[DFT (PBEsol)] Sc2Cu2Zn in No. 127: electronic density of states near the Fermi level (within about 0.4 eV) = 0.829 states/eV per atom
[BEEF-vdW] ScNi2Ga(1 1 0) surface in No. 225, 8.4 Å thick film: vacuum work function = 3.93 eV
[r2SCAN+SOC] PtBiSb in No. 198: electronic density of states near the Fermi level (within about 0.4 eV) = 0.255 states/eV per atom
[PET-OMAD-S (machine-learned potential)] Hf3Si in Pm-3m, (111) surface, 7.3 Å film: surface energy = 1.72 J/m^2